When an antiparallel bilayer of PtSe2 sliding from AbC AcB to AbC BaC stacking (under a vertical pressure of 4 GPa, sites lettered from the bottom, anions in capitals) is calculated with optB86b-vdW (remark: not checked against measurements), the lattice constant (fixed at the monolayer value) is 3.710 Å, the change in electrostatic potential difference across the slab (vacuum above minus vacuum below) is -243.1 mV, the switchable 2D sheet polarization (half the size of the change in dipole per area normal to the plane) is 1.076 pC/m, the second-order 2D elastic constant C11 of a single sheet is 72.1 N/m and the second-order 2D elastic constant C12 of a single sheet is 20.2 N/m.
We ran HSE06-D3//r2SCAN+rVV10 on atomic N adsorbed on amorphous SiO2 with 2.1 OSiMe3 and 2.1 OH per nm² (coverage 0.69 per nm²) (remark: not checked against measurements; distant slab atoms move, so it may depend on the cell's size; one small patch, and a learned potential made the glass; the surface is metastable, as it has a lower form; at best metastable, as a reacted form is lower in r2SCAN+rVV10; a bond of the surface opens) and found that its adsorption energy (negative if bound) is -1.26 eV and its adsorption energy with respect to 1/2 N₂(g) is 3.65 eV.
When Sc(Hf)–Si(Hf) in m-hafnia (charge -1, C1 symmetry) is calculated with RPBE at r2SCAN's lattice, the interatomic distance d_Si–O from the defect Si, averaged over 3 adjacent O atoms is 1.678 Å.
When a Zn atom (bonded to 4 O; 2.79 Å from the defect) at interstitial H (charge -1; as H on metal; nearest metals Zn at 1.6 Å, Zn at 1.6 Å, Zn at 2.6 Å, Zn at 2.8 Å and Zn at 3.5 Å) in amorphous Ga-Zn-O with Ga:Zn = 1:2 is calculated with LAK on r2SCAN geometries (remark: such values missed their lab check; a learned potential made the glass; usually not the lowest form at this charge; includes a lasting rearrangement of the glass), the electric quadrupole interaction constant C_Q(⁶⁷Zn) is 28.8 MHz.
We ran PBEsol on rescaled r2SCAN geometries on an unsupported 0.89-nm-thick nanosheet with (111) faces, made of cubic iridium (Fm-3m, No. 225) (4 atomic layers, 300 K, current along [1-21]) (remark: not checked against measurements) and found that its ballistic electrical conductance per unit width with a rigid -0.2 eV shift of the Fermi level is 20.0 G₀/nm, its ballistic electrical conductance per unit width with a rigid -0.1 eV shift of the Fermi level is 19.3 G₀/nm, its ballistic electrical conductance per unit width with a rigid +0.1 eV shift of the Fermi level is 18.0 G₀/nm and its ballistic electrical conductance per unit width with a rigid +0.2 eV shift of the Fermi level is 18.6 G₀/nm.
When the reaction Co(CH3CH(CH2)CH3)Cl* → CoCl* + CH3CH(CH2)CH3* on Al/Co-terminated CoAl(110) is calculated with harmonic transition-state theory on r2SCAN+rVV10//rev-vdW-DF2 (remark: the same calculation in rev-vdW-DF2 missed its lab check on barriers; the energy of spin polarization is rev-vdW-DF2's; the program warned about an electronic state; may be too high, as its change with spin is borrowed; the slab's lower magnetic state isn't used), the log10 k_f(200 °C) in s⁻¹ is 8.7, the log10 k_f(300 °C) in s⁻¹ is 9.7, the log10 k_f(400 °C) in s⁻¹ is 10.3 and the log10 of the reverse reaction rate per site in s⁻¹ at unit coverages and 300 °C is 6.3.
When the reaction MoI4(g) + 2 CH3OH(g) → Mo(s) + 2 HCHO(g) + 4 HI(g) is calculated with RPBE//rev-vdW-DF2 (remark: this method missed its lab check, putting depositions too far uphill), the ΔE_rxn (electronic) is 3.29 eV, the Δ_rG at 200 °C, p_i = 1 bar for every gas is 0.84 eV, the Δ_rG at 300 °C, p_i = 1 bar for every gas is 0.47 eV and the Δ_rG at 400 °C, p_i = 1 bar for every gas is 0.09 eV.
We ran r2SCAN+rVV10 on a •N=Si2 center near the Si₃N₄ interface with polar Al₀.₂₅Ga₀.₇₅N surfaces (3.3 Å into the amorphous Si3N4 from interface 1, the metal face, (0001), of Al0.25Ga0.75N against Si3N4, total charge 0, reaction: N-H + H′2 → N-H′ + HH′) (remark: one path at one site in one model; not checked against measurements) and found that its ΔE_IS relative to a lone neutral passivated DB and H₂ gas is 0.34 eV, its transition-state energy relative to the isolated neutral passivated site and gas-phase H₂ is 2.16 eV and its E_FS relative to isolated neutral passivated site + H₂(g) is 0.34 eV.
We ran a collision-limit estimate on CCSD(T)//PBE0-D3(BJ) with Lindemann falloff on the gas-phase reaction MoO2Br2 → MoO2Br + Br (remark: not checked against measurements) and found that its decadic logarithm of the maximum rate coefficient in s⁻¹ at 300 °C in 100 Pa of N₂ is -15.8.
We ran r2SCAN with semicore states on an O atom (bonded to 2 In and 2 Zn at 1.93 to 2.30 Å) in amorphous In-Zn-O with In:Zn = 1:1 (defect-free, quenched sample 1) (remark: such values missed their lab check; a learned potential made the glass; the sign means little, as η is near 1) and found that its electric quadrupole coupling constant C_Q of the O-17 nucleus is 1.20 MHz.
When the gas-phase dissociation MoO2(acac)2⁻ → MoO(acac)2⁻ + O (acac: acetylacetonato) is calculated with ωB97M-V//ωB97X-D3(BJ) (remark: not checked against measurements; a ground state's spin is unsure), the dissociation energy at 0 K is 6.07 eV.
We ran DFT-PBEsol on aluminum-doped ZrO₂ in the polar Pca2_1 phase, Al on 6.25% of cation sites with compensating V_O on 1.56% of O sites ((001) film at -1% biaxial strain, one quasi-random Zr30Al2O63 cell, uniform polarization reversal with oxygen crossing the cation planes, through Pbcm) (remark: not checked against measurements) and found that its transition-state energy for polarization switching, relative to the initial polar state is 122.2 meV per formula unit, its end-point energy difference of the switching path (final minus initial) at fixed dopant arrangement is 14.6 meV per formula unit and its spontaneous polarization P_s (half the switched charge along c) is 71.0 μC/cm².
When IrCuB (Fdd2) (r2SCAN structure, axes c < a < b) is calculated with DFT-HSE06, the specific Sharvin conductance, (001) plane is 0.181 ×10¹⁵ S/m², the specific Sharvin conductance, (100) plane is 0.136 ×10¹⁵ S/m², the specific Sharvin conductance, (010) plane is 0.156 ×10¹⁵ S/m², the specific Sharvin conductance, (110) plane is 0.154 ×10¹⁵ S/m², the specific Sharvin conductance, (101) plane is 0.171 ×10¹⁵ S/m² and the specific Sharvin conductance, (011) plane is 0.176 ×10¹⁵ S/m².
We ran r2SCAN+rVV10 on adsorbed Cl₂ on bare amorphous InGaZnO₄ (coverage 0.86 per nm², intact) (remark: not checked against measurements; partly dissociated, with a bond stretched by over 18%; one small patch, and a learned potential made the glass; at best metastable, as a reacted form is lower in r2SCAN+rVV10) and found that its adsorption energy (negative if bound) is -1.09 eV.
We ran ωB97M-V//ωB97X-D3(BJ) on the loss of H⁻ from ReH₄ on gas-phase electron attachment to leave neutral ReH₃ (remark: not checked against measurements; a ground state's spin is unsure) and found that its thermodynamic threshold energy at 0 K is 2.08 eV.
When the H(O) defect in t-zirconium dioxide is calculated with DFT-r2SCAN (remark: this charge state isn't settled), the closest hydrogen–oxygen distance, charge state +3 is 0.98 Å, the H displacement from the ideal lattice site, charge state +3 is 1.97 Å, the closest hydrogen–zirconium distance, charge state -3 is 1.91 Å and the H displacement from the ideal lattice site, charge state -3 is 1.29 Å.
We ran rev-vdW-DF2//r2SCAN+rVV10 on tetrakis(dimethylamido)hafnium adsorbed on a full inhibitor layer of 1,3-dimethylimidazol-2-ylidene (bound by IMe → C5H7N2* + ½ H2; 3.4 per nm²) on clean W(110) surface (1.48 nm² cell) (remark: not checked against measurements) and found that its adsorption energy for molecular (undissociated) adsorption, negative if favorable is -0.59 eV.
When a free-standing fluorite (Fm-3m) CeO₂(111) slab with 5 cation layers (with 1 H2O taken up on each face per 51 Å² cell) is calculated with r2SCAN+rVV10 (remark: not checked against measurements; sensitive to the arrangement of H; the k-mesh can miss a band edge), the electron affinity E_vac − E_C (bulk E_C, avg. of both faces) is 4.54 eV.
We ran DFT-r2SCAN on S on Ge's site next to interstitial O in diamond-cubic Ge (Fd-3m) (at the measured lattice, charge 0, C1 symmetry, atom: the defect's O, with 2 Ge as neighbours) and found that its on-site IFC along the stiffest principal axis (rest of the lattice fixed) is 36.6 eV/Å², its self-force constant along the middle principal axis with the rest of the lattice frozen is 8.27 eV/Å² and its minimum principal value of the onsite force-constant tensor Φ_ii (all other atoms clamped) is 0.93 eV/Å².
We ran r2SCAN-D4//ωB97X-D3(BJ) on the loss of Br⁻ from AlBrI₂ on gas-phase electron attachment to leave neutral AlI₂ (remark: not checked against measurements) and found that its thermodynamic threshold energy at 0 K is 0.73 eV.
When the gas-phase dissociative electron attachment e⁻ + Sn(OH)(dmap) → Sn(dmap)⁻ (rearranged) + OH (dmap: 1-dimethylamino-2-propoxo) is calculated with B2GP-PLYP-D3(BJ)//ωB97X-D3(BJ) (remark: not checked against measurements), the thermodynamic threshold energy at 0 K is 3.95 eV.
When Si(100)-(2×1), with one OH and one H on each dimer, and every OH on the same side of the row, after replacing 1.7 OH per nm² by F (1.18 nm² cell) is calculated with r2SCAN+rVV10, the Bader charge state (average net charge) of newly added F attached to 1 Si is -0.88 e and the average F–Si bond length of added F bonded to 1 Si is 1.616 Å.
We ran PBEsol + non-self-consistent spin-orbit coupling on rescaled r2SCAN geometries on tetragonal niobium arsenide (I4₁md, No. 109) (remark: not checked against measurements) and found that its area-normalised bulk conductance in the ballistic limit ([1-10] direction, 300 K) is 0.0523 ×10¹⁵ S/m².
When perovskite KTaO3 ((001) film at 0% biaxial strain, space group Pm-3m, pseudocubic axes a ≤ b) is calculated with DFT (LDA) (remark: the same calculation in r2SCAN+rVV10 missed its lab check; r2SCAN+rVV10 missed a lab check of how strain shifts anatase's soft mode; the soft mode is very sensitive to the pseudopotentials), the frequency of the soft mode polarized along a is 102 cm^-1, the soft-mode frequency (E ∥ b) is 102 cm^-1, the ω_soft (E ∥ c) is 104 cm^-1, the soft-mode fraction of the ionic dielectric constant along a is 0.94, the soft-mode fraction of the ionic dielectric tensor component ε_ion,bb is 0.94 and the soft-mode share of the c-axis lattice permittivity is 0.94.